Calculated properties

MgAl₂S₄ (magnesium thioaluminate) (space group P6₃mc) | r²SCAN+rVV10 | energy of formation: -1.38 eV/atom
Pt₅P₂ (space group C2/c) | r2SCAN | spin polarisation of the current, negative for the minority spin: 0.0 % | lowest plasma frequency of any direction: 3.01 eV | highest plasma frequency of any direction: 3.85 eV | resistivity times mean free path: 18.5 10⁻¹⁶ Ω m² | resistivity times mean free path, along the best axis: 15.1 10⁻¹⁶ Ω m² | resistivity times mean free path, along the worst axis: 23.8 10⁻¹⁶ Ω m²
Cd4Te6O13Cl6 (space group P-1) | r²SCAN+D4 (remark: without LO-TO splitting) | top optical phonon: 784 cm-1
LiPdH₂ (space group P4/mmm) | PBEsol | phonon-limited resistivity at 300 K along the best direction: 6.46 μΩ cm | ratio of the highest to the lowest resistivity by direction: 3.81 | phonon-limited resistivity at 77 K by Ziman's formula: 0.45 μΩ cm | rise of the phonon-limited resistivity with temperature at 300 K: 0.50 % per K | Drude lifetime of the electrons at 300 K: 14.0 fs | plasma energy in PBEsol: 6.40 eV
Ra₁₀V₆O₂₅ (space group P6̄) | HSE06 | calculated band gap: 3.26 eV
Zr2Cu2Ga (space group P4/mbm) | r2SCAN | energy of formation: -0.34 eV/atom
Cs2RbK(O2)2 (space group P-6m2) | r2SCAN | density: 4.18 g/cm³ | energy above competing phases: 56 meV/atom | cohesive energy: 2.87 eV/atom
KTi₃Bi₃Te (space group R3̄m) | r2SCAN | spin polarisation of the current, negative for the minority spin: 0.0 % | lowest plasma frequency of any direction: 0.30 eV | highest plasma frequency of any direction: 2.96 eV | resistivity times mean free path: 35.0 10⁻¹⁶ Ω m² | resistivity times mean free path, along the best axis: 23.6 10⁻¹⁶ Ω m² | root-mean-square Fermi velocity: 3.81 10⁵ m/s
Sm2WSiO8 (space group I-4) | r2SCAN | energy of formation: -3.22 eV/atom
Pt₅SnGe (space group P4/mmm) | linear response in PBEsol | electron-phonon coupling λ: 0.11
MoRuGe (space group Pnma) | r2SCAN | energy of formation: -0.08 eV/atom
InGa2Se3 (space group C2/m) | r²SCAN+rVV10 | calculated Kane energy of the transition across the least direct gap: 1.86 eV
KAg₂P (space group P4/nmm) | HSE06, on the structure from r²SCAN+rVV10 | electronic permittivity in HSE06: 7.49
BaPtAs (space group P6₃/mmc) | r2SCAN | energy of formation: -1.13 eV/atom
CsHgScSe3 (space group Cmcm) | r²SCAN+rVV10 | density: 5.86 g/cm³ | energy above competing phases: 33 meV/atom | cohesive energy: 3.63 eV/atom
TiRe₂B (space group Cmcm) | r2SCAN | energy of formation: -0.51 eV/atom
gamma-SrRh₂As₂ | PBEsol | coherence length without defects: 195 nm | product of λ and the phonons' mean square energy: 123 meV² | spread of the superconducting gap over the Fermi surface: 87 % | London penetration depth without defects: 61 nm | logarithmic mean energy of the phonons that couple: 9.6 meV
TlCa₂SbTe₄ (space group Cmmm) | r²SCAN+rVV10 | static permittivity: 89.7
Sc₂O₂S (scandium oxysulfide) (space group P6₃/mmc) | r²SCAN, of the electrons alone, at long wavelengths | refractive index: 2.410 | birefringence: 0.000
K₂Li₂TiTe₄ (space group P4₂/mcm), temperature: 300 | Boltzmann equation in PET-MAD, on a structure that the potential relaxed and DFT didn't | share of the lattice thermal conductivity that is tunnelling between modes at 300 K by the Boltzmann equation in a learned potential: 26 % | share of the heat-carrying phonons' scattering that is by four-phonon collisions at 300 K by the Boltzmann equation in a learned potential: 28 % | free path beyond which half of the heat is carried at 300 K by the Boltzmann equation in a learned potential: 5.4 nm
MgCuSn (space group P4/nmm), wavelength: 633, thickness: 10 | PBEsol | chroma C*: 18 | share of sunlight that a flat surface absorbs: 37 % | share of daylight that a film 10 nm thick passes: 21 % | width of the hyperbolic range of photon energy: 0.00 eV
AuCu3-type YTl₃ (space group Pm3̄m) | r2SCAN | net moment: 0.00 μB/atom
PbGe2S3 (space group Pnma) | r²SCAN+rVV10 | net moment: 0.00 μB/atom
AgMoO₂(AsO₄) (space group Pna2₁) | r²SCAN with independent particles and HSE06's gap, at long wavelengths | long-wave birefringence by independent particles: 0.197 | long-wave refractive index by independent particles: 2.08